First-principles data

At the PBEsol level, the (100) facet of Co2Al3 (space group C2/m) (11.1 Å thick film) shows a DOS within ~0.2 eV of E_F of 0.591 states/eV per atom.
According to PBEsol, Fe2CoNi (space group P4/mmm) has a DOS within ~0.2 eV of E_F of 1.171 states/eV per atom, an average v_F of 2.488 10⁵ m/s, a spin polarisation near the Fermi level of -74.65 % and a highest spin moment of any atom of 2.714 μ_B.
At the LDA (VWN) level, hcp Ru (space group P63/mmc) shows a DOS within ~0.2 eV of E_F of 0.807 states/eV per atom and an average v_F of 6.726 10⁵ m/s.
At the PBEsol level, the (010) facet of CoNiB (space group Ima2) (4.9 Å thick film) shows a DOS within ~0.2 eV of E_F of 1.040 states/eV per atom, a spin polarisation near the Fermi level of -38.40 % and a highest spin moment of any atom of 1.162 μ_B.
According to vdW-DF-cx, the (110) facet of L10 IrV (space group P4/mmm) (7.7 Å thick film) has a DOS within ~0.2 eV of E_F of 1.321 states/eV per atom.
According to r2SCAN+rVV10, the (110) surface of tetragonal CrB (space group I41/amd) (6.1 Å film) (remark: doubtful) has a DOS within ~0.2 eV of E_F of 0.665 states/eV per atom.
At the LDA level, TiNbRu2 (space group Fm-3m) (remark: doubtful) shows a DOS within ~0.2 eV of E_F of 0.863 states/eV per atom.
According to PBE, the (311) surface of AuGe2 (space group Fm-3m) (9.3 Å film) has a DOS within ~0.2 eV of E_F of 0.334 states/eV per atom.
At the r2SCAN level, the (101) surface of Zr2Fe (space group I4/mcm) (10.4 Å film) shows a DOS within ~0.2 eV of E_F of 1.071 states/eV per atom.
According to PBEsol, HfTiSi2 (space group P21/m) has a DOS within ~0.2 eV of E_F of 0.288 states/eV per atom.
At the LDA level, a 2D form of VSnS4 (space group P2/m) (layer count 2) (remark: doubtful: the cells may differ in a second way, such as a distortion that only some of them made, so their differences needn't come from the stated change) shows a DOS within ~0.2 eV of E_F of 0.444 states/eV per atom and a spin polarisation near the Fermi level of 40.57 %.
According to PBEsol+D3, a 2D form of InAlSe2Te (space group Cm) (layer count 2) has a DOS within ~0.2 eV of E_F of 0.129 states/eV per atom.
At the r2SCAN level, the (100) facet of TiMoSi2 (space group Pmn2_1) (7.9 Å thick film) shows a DOS within ~0.2 eV of E_F of 0.660 states/eV per atom.
According to PBE, VMoN2 (space group P-6m2) has a DOS within ~0.2 eV of E_F of 0.392 states/eV per atom and an average v_F of 3.754 10⁵ m/s.
According to BLYP, Co2AsI (space group P-6m2) has a DOS within ~0.2 eV of E_F of 0.819 states/eV per atom and an average v_F of 2.856 10⁵ m/s.
According to PBE, a (001) slab of Rh (thickness ≈ 12 Å, Co substituted for the outermost Rh) has a DOS within ~0.2 eV of E_F of 1.438 states/eV per atom, a spin polarisation near the Fermi level of -27.53 % and a highest spin moment of any atom of 2.078 μ_B.
At the PBE level, CoAuZn2 (space group P4/mmm) shows a DOS within ~0.2 eV of E_F of 0.462 states/eV per atom, an average v_F of 4.525 10⁵ m/s, a spin polarisation near the Fermi level of 19.98 % and a highest spin moment of any atom of 0.260 μ_B.
According to PBE, the (11-20) facet of PdNi (space group P-6m2) (8.1 Å thick film) has a DOS within ~0.2 eV of E_F of 1.671 states/eV per atom, a spin polarisation near the Fermi level of -76.27 % and a highest spin moment of any atom of 0.965 μ_B.
At the PW91 level, the (110) facet of TlIn (space group Imma) (8.4 Å thick film) (remark: doubtful) shows a DOS within ~0.2 eV of E_F of 0.607 states/eV per atom.
At the rev-vdW-DF2 level, ZrPtSi2 (space group Pmn2_1) shows a DOS within ~0.2 eV of E_F of 0.282 states/eV per atom.
According to PBE, PdNi2 (space group I4/mmm) has a DOS within ~0.2 eV of E_F of 1.626 states/eV per atom, an average v_F of 2.518 10⁵ m/s, a spin polarisation near the Fermi level of -77.01 %, a G_Hill of 71.70 GPa, a polycrystalline Young's modulus (Hill) of 190.0 GPa and an elastic modulus C11 of 276.3 GPa.
According to PBE, the (110) facet of InBi (space group F-43m) (7.1 Å thick film) (remark: doubtful) has a DOS within ~0.2 eV of E_F of 0.124 states/eV per atom.
According to PBE, the (010) facet of CoAuSi2 (space group Pmc2_1) (6.0 Å thick film) has a DOS within ~0.2 eV of E_F of 0.733 states/eV per atom.
At the LDA level, a (100) slab of NiSi (thickness ≈ 8 Å, Al substituted for the outermost Si) shows a DOS within ~0.2 eV of E_F of 0.544 states/eV per atom.